Q: What does r2SCAN meta-GGA give for Zn-doped Σ7 (321)[-111] symmetric tilt grain boundary in fcc Rh (one segregated atom for every 0.81 nm² of boundary) (remark: this method missed its lab check)?
A: The minimum segregation energy over all sites, relative to a substitutional site in bulk Rh (negative if bound) is -0.14 eV.